Calculated properties

Compound & Space group & Case & Functional & Remark & Calculated band gap in the photodiode [eV] \\
\hline
S2 Te1 & No. 166 & - & HSE06, with r2SCAN's spin-orbit correction & - & 0.82 \\
spinel CdAl2O4 & - & - & HSE06, with r2SCAN's spin-orbit correction & - & 4.48 \\
Sn3 Sr1 Te4 & No. 6 & - & HSE06, with r2SCAN's spin-orbit correction & - & 0.50 \\
Ba2ZnGe2OS6 & P-421m & wavelength: 400, thickness: 2000, diameter: 80, bias: 5, gap: HSE06, bands: semilocal & HSE06, with r2SCAN's spin-orbit correction & - & 3.35 \\
Mg1 O5 Zn4 & No. 156 & wavelength: 443, thickness: 2000, diameter: 50, bias: 3, gap: HSE06, bands: semilocal & HSE06, without spin-orbit coupling & - & 2.73 \\
Ba3 O1 Te2 & No. 129 & wavelength: 248, thickness: 2000, diameter: 80, bias: 5, gap: HSE06, bands: semilocal & HSE06, with r2SCAN's spin-orbit correction & - & 2.26 \\
zircon-type ScAsO4 & - & - & HSE06, with r2SCAN's spin-orbit correction & - & 6.00 \\
Bi3 Br2 O4 Tl1 & No. 38 & - & HSE06, with r2SCAN's spin-orbit correction & - & 2.03 \\
La1 O6 Sb1 Sr2 & No. 14 & wavelength: 193, thickness: 1000, diameter: 30, bias: 2, gap: HSE06, bands: hse06 & HSE06, with r2SCAN's spin-orbit correction & - & 5.59 \\
Ca5PN5 & Pbcm & - & HSE06, without spin-orbit coupling & - & 2.94 \\
1T-ZrS2 & No. 164 & - & HSE06, with r2SCAN's spin-orbit correction & - & 1.67 \\
Ag2 Sn1 Te4 Zn1 & No. 82 & wavelength: 900, thickness: 500, diameter: 5, bias: 0, gap: HSE06, bands: semilocal & HSE06, with r2SCAN's spin-orbit correction & - & 0.70 \\
Ag2 O3 Te1 & No. 14 & - & HSE06, with r2SCAN's spin-orbit correction & - & 3.25 \\
N3 Na1 Si2 & No. 36 & - & HSE06, without spin-orbit coupling & - & 5.76 \\
Ge1 Se3 Si1 & No. 12 & wavelength: 940, thickness: 600, diameter: 5, bias: 1.2, gap: HSE06, bands: hse06, shift: -0.94 & HSE06, with r2SCAN's spin-orbit correction and a shift set by hand & with an input set by hand & 0.60 \\
PbBi2Se4 & R-3m & - & HSE06, with r2SCAN's spin-orbit correction & - & 0.27 \\
InGeTe3 & R-3 & wavelength: 980, thickness: 1500, diameter: 20, bias: 2, gap: HSE06, bands: hse06, hole mobility: 45 & HSE06, with r2SCAN's spin-orbit correction & with an input set by hand & 0.99 \\
ilmenite-type MgGeO3 & R-3 & - & HSE06, with r2SCAN's spin-orbit correction & - & 5.94 \\
Ba3Lu4O9 & R3 & - & HSE06, with r2SCAN's spin-orbit correction & - & 4.82 \\
Pb1 S3 & No. 11 & wavelength: 400, thickness: 2500, diameter: 30, bias: 5, gap: HSE06, bands: semilocal & HSE06, with r2SCAN's spin-orbit correction & - & 1.18 \\
Ag1 Ga1 O4 Zn2 & No. 121 & - & HSE06, with r2SCAN's spin-orbit correction & - & 1.60 \\
Sr7HfN6 & Pbcn & - & HSE06, with r2SCAN's spin-orbit correction & - & 2.04 \\
ilmenite-type CuVO3 & R-3 & - & HSE06, without spin-orbit coupling & - & 1.58 \\
Hf1 O5 Te1 & No. 15 & wavelength: 248, thickness: 2000, diameter: 80, bias: 5, gap: HSE06, bands: semilocal, shift: -0.54 & HSE06, with r2SCAN's spin-orbit correction and a shift set by hand & with an input set by hand & 3.50 \\
spinel Mg2GeO4 & - & - & HSE06, with r2SCAN's spin-orbit correction & - & 5.21 \\
AgCd2GaS4 & Pmn21 & wavelength: 513, thickness: 500, diameter: 20, bias: 1.2, gap: HSE06, bands: semilocal & HSE06, with r2SCAN's spin-orbit correction & - & 2.21 \\
Sn4SiS6 & Cc & - & HSE06, with r2SCAN's spin-orbit correction & - & 1.64 \\
Al1 O6 Y3 & No. 36 & - & HSE06, with r2SCAN's spin-orbit correction & - & 6.10 \\
cubic antiperovskite Ca3BiN & - & - & HSE06, with r2SCAN's spin-orbit correction & - & 0.71 \\
Mg2 Na2 O12 S3 & No. 15 & - & HSE06, without spin-orbit coupling & - & 7.47 \\
TlTeI3 & P1 & - & HSE06, with r2SCAN's spin-orbit correction & - & 2.14 \\
GeTe2 & I-42d & - & HSE06, with r2SCAN's spin-orbit correction & - & 0.62 \\